Simulation summary

Task: estimate the PBE result for KAgTe (P4/nmm).
Answer: bulk modulus 22 GPa

Task: estimate the PBE+D3(BJ) result for hexagonal indium sulfide (InS) (P6$_{3}$/mmc) (at a pressure of 2 GPa).
Answer: bulk modulus 44 GPa

Task: estimate the PET-OMAD-S (machine-learned potential) result for rhombohedral Li$_{2}$AuAgCd$_{4}$ intermetallic (R3m).
Answer: bulk modulus 63 GPa

Q: What does MACE-MPA-0 (machine-learned potential) give for orthorhombic lanthanum yttrium scandium oxide (La$_{2}$YScO$_{6}$) (Amm2)?
A: The bulk modulus is 124 GPa.

Task: estimate the PET-MAD-S 1.6 (machine-learned potential) result for L12 Cu$_{3}$Al.
Answer: bulk modulus 128 GPa

Q: What does PBE give for tetragonal cadmium zinc telluride (Cd$_{2}$ZnTe$_{3}$) (I$\bar{4}$m2)?
A: The bulk modulus is 38 GPa.

Q: What does PET-OMat-S (machine-learned potential) give for cubic Ni$_{2}$ZnPb intermetallic (Fm$\bar{3}$m)?
A: The bulk modulus is 111 GPa.

Task: estimate the PET-OMAD-S (machine-learned potential) result for Bi2O2S (I4/mmm) (remark: doubtful: the cell is unstable against strain in DFT).
Answer: bulk modulus 90 GPa

Task: estimate the MACE-MPA-0 (machine-learned potential) result for tetragonal yttrium scandium indium nitride (YSc$_{2}$InN$_{4}$) (P4/mmm).
Answer: bulk modulus 181 GPa

Task: estimate the MACE-MPA-0 (machine-learned potential) result for tetragonal La$_{2}$NiAl$_{8}$ intermetallic (P4/mmm).
Answer: bulk modulus 68 GPa

Task: estimate the rigid-ion Morse (force field) result for orthorhombic ZrGe$_{2}$SiO$_{8}$ (Pmmm).
Answer: bulk modulus 283 GPa

Task: estimate the r2SCAN result for Ni.
Answer: bulk modulus 220 GPa
Experiment gives Ni (Fm-3m) a bulk modulus of 186 GPa (fcc).

Q: What does PET-OMAD-S (machine-learned potential) give for rhombohedral scandium yttrium nitride (Sc$_{6}$YN$_{7}$) (R$\bar{3}$m)?
A: The bulk modulus is 195 GPa.

Task: estimate the SevenNet-0 (machine-learned potential) result for MoTeC2Se2 (P2/m) (remark: doubtful: it relaxed to a cell whose proportions differ from the given one's by over 8%).
Answer: bulk modulus 73 GPa

Q: What does MACE-MPA-0+D3(BJ) (machine-learned potential) give for orthorhombic InAl$_{2}$As$_{2}$Sb (Imm2)?
A: The bulk modulus is 66 GPa.

Task: estimate the PBE result for tetragonal scandium gallium nitride (ScGaN$_{2}$) (P4/mmm).
Answer: bulk modulus 192 GPa